DFT results

| formula | case | functional | remark | log10 of the Eyring rate per bond in s⁻¹ (80 °C, 1 mol/L of etchant) |
|---|---|---|---|---|
| Ge–O bond cleavage in Ge(OH)2F-OGe(OH)3 (a cluster model of GeO2) by OH⁻ in aqueous solution | 3 added explicit waters, c(etchant) = 1 mol/L, along the associative path | r²SCAN-D4/SMD//B3LYP-D4 | this method missed its lab check; the change with temperature is unreliable | 5.1 |